Computed values

r2SCAN+U gives Sr8Ni4O15 in Pmmm (remark: the magnetic order is undecided) a maximum atomic magnetic moment μ_max of 1.03 μ_B, a magnetisation μ0M of 0.07 T, an absolute DOS spin polarization at EF of 98 % and an energy of the lowest non-ferromagnetic order relative to the ferromagnetic state of 2 meV per magnetic atom.
r2SCAN gives Fe7Pt4Ga in Pmmm a maximum atomic magnetic moment μ_max of 3.19 μ_B, a magnetisation μ0M of 1.59 T, an absolute DOS spin polarization at EF of 64 % and an energy of the lowest non-ferromagnetic order relative to the ferromagnetic state of 7 meV per magnetic atom.